Computed values

fluorinated monoclinic ZrO2(-111) surface at a F coverage of 18.0 nm⁻², ligand transfer F* + GaCl3 → Cl* + GaFCl2, which hands Cl to a top Zr atom (originally bonded to 5 F and 3 O), lateral cell area of 1.33 nm² by r²SCAN+rVV10 (remark: other bonds change too; the starting site has a lower form; the surface is metastable, as it has a lower form) -> Bader charge of the reacting Zr at the TS 2.72 e, Bader charge of the reacting F at the TS -0.75 e, Bader charge of the reacting Ga at the TS 1.82 e, Bader charge of the reacting Cl at the TS -0.59 e